DFT results

- amorphous aluminum silicon yttrium titanium oxynitride (Si/(Al+Si+Y+Ti) = 0.36, Y/(Al+Si+Y+Ti) = 0.15, Ti/(Al+Si+Y+Ti) = 0.07, N/(N+O) = 0.31): DFT-r2SCAN (remark: a learned potential made the glass) formation energy per atom (ΔEf) -2.536 eV per atom
- a-Te0.65Ge0.28Ga0.07: r2SCAN+D3 (remark: a learned potential made the glass) formation energy per atom (ΔEf) -0.008 eV per atom
- a-Si0.63Al0.29Mg0.08O1.77: DFT-r2SCAN (remark: a learned potential made the glass) formation energy per atom (ΔEf) -2.959 eV per atom
- amorphous silicon aluminum magnesium yttrium oxynitride (Al/(Si+Al+Mg+Y) = 0.3, Mg/(Si+Al+Mg+Y) = 0.15, Y/(Si+Al+Mg+Y) = 0.13, N/(N+O) = 0.21): DFT-r2SCAN (remark: a learned potential made the glass) formation energy per atom (ΔEf) -2.682 eV per atom
- a-S0.68Ge0.22Si0.1: r2SCAN+D3 (remark: a learned potential made the glass) formation energy per atom (ΔEf) -0.372 eV per atom
- amorphous Si10As6Te62.2Se21.8: r2SCAN+D3 (remark: a learned potential made the glass) formation energy per atom (ΔEf) -0.012 eV per atom
- amorphous aluminum silicon oxynitride (Si/(Al+Si) = 0.49, N/(N+O) = 0.34): DFT-r2SCAN (remark: a learned potential made the glass) formation energy per atom (ΔEf) -2.302 eV per atom
- a-Al0.5Ta0.33Si0.1Sr0.07O1.85: DFT-r2SCAN (remark: a learned potential made the glass) formation energy per atom (ΔEf) -3.058 eV per atom
- a-La0.51Al0.36Si0.13O1.56: DFT-r2SCAN (remark: a learned potential made the glass) formation energy per atom (ΔEf) -3.419 eV per atom
- a-Al0.72Si0.23Y0.05O1.62: DFT-r2SCAN (remark: a learned potential made the glass) formation energy per atom (ΔEf) -3.101 eV per atom
- amorphous silicon lanthanum oxynitride (La/(Si+La) = 0.47, N/(N+O) = 0.05): DFT-r2SCAN (remark: a learned potential made the glass) formation energy per atom (ΔEf) -3.228 eV per atom
- a-Al0.47Y0.41Si0.12O1.56: DFT-r2SCAN (remark: a learned potential made the glass) formation energy per atom (ΔEf) -3.385 eV per atom